DFT results

| crystal | space group | functional | reflectivity for light of wavelength 450 nm [%] | reflectivity for light of wavelength 550 nm [%] | reflectivity for light of wavelength 633 nm [%] | reflectivity for light of wavelength 650 nm [%] |
|---|---|---|---|---|---|---|
| AuLa4 | I4/m | DFT-r2SCAN | 64 | 66 | 67 | 67 |
| La3Pt2AgIn3 | P-62m | DFT-r2SCAN | 45 | 53 | 57 | 60 |
| RhSe2Ti6 | P-62m | DFT-r2SCAN | 52 | 58 | 62 | 62 |
| Al5CuPtSr | Imm2 | DFT-r2SCAN | 61 | 57 | 56 | 55 |
| Ga2GePdSr | Cmcm | DFT-r2SCAN | 50 | 50 | 52 | 53 |
| MoNbTa2 | F-43m | DFT-r2SCAN | 53 | 55 | 53 | 54 |
| AlN2SnZr4 | P-6m2 | DFT-r2SCAN | 55 | 54 | 49 | 49 |
| Al2Cu3NiZr2 | P3m1 | DFT-r2SCAN | 50 | 49 | 47 | 47 |
| IrPdZn4 | C2/m | DFT-r2SCAN | 46 | 54 | 60 | 61 |
| Cm2SiAt2 | P-3m1 | r2SCAN+rVV10 | 23 | 25 | 23 | 23 |
| SrMg2InSn2 | P-3m1 | DFT-r2SCAN | 65 | 67 | 66 | 65 |
| Bi2KPd2 | C2/m | r2SCAN+rVV10 | 44 | 49 | 48 | 48 |
| Y3Bi2Se | P-3m1 | r2SCAN+rVV10 | 39 | 40 | 38 | 38 |
| Ga5Mg3 | Cmcm | DFT-r2SCAN | 73 | 70 | 67 | 66 |
| Nb5Pd2Ta2 | P-1 | DFT-r2SCAN | 57 | 61 | 65 | 66 |
| LaPdPtZn | R3m | DFT-r2SCAN | 49 | 40 | 58 | 59 |
| Ag2AlAu4Ba2 | I4/mmm | DFT-r2SCAN | 52 | 54 | 57 | 58 |
| Mg2Rh2Al | P4/mbm | DFT-r2SCAN | 48 | 53 | 53 | 54 |
| Pr2Pd2In | P4/mbm | DFT-r2SCAN | 48 | 48 | 49 | 51 |
| GaIr5 | Cmmm | DFT-r2SCAN | 64 | 68 | 68 | 69 |
| CaSi3Y | Cmcm | DFT-r2SCAN | 39 | 51 | 55 | 55 |
| Pt6TaY | P4/mmm | DFT-r2SCAN | 62 | 59 | 55 | 55 |
| O12Pt3Rh4Sr | Im-3 | DFT-r2SCAN | 36 | 37 | 29 | 29 |
| Y3MgSc3S8 | R-3m | DFT-r2SCAN | 8 | 9 | 34 | 39 |
| AuPd3Sr4 | Pmm2 | DFT-r2SCAN | 44 | 48 | 49 | 49 |
| Pt9AuSn2 | P4/mmm | DFT-r2SCAN | 56 | 65 | 67 | 67 |
| Li2BaCd2Ge2 | R-3m | DFT-r2SCAN | 42 | 42 | 46 | 47 |
| LaZn2 | Fd-3m | DFT-r2SCAN | 68 | 68 | 69 | 67 |
| Ir2MgY3 | P4/mmm | DFT-r2SCAN | 40 | 45 | 49 | 52 |
| Ca5Te6Y | C2/m | r2SCAN+rVV10 | 24 | 19 | 16 | 16 |
| Ag4Au3 | Immm | DFT-r2SCAN | 40 | 90 | 93 | 94 |
| Rh2Sc7Te2 | Imm2 | DFT-r2SCAN | 39 | 38 | 45 | 45 |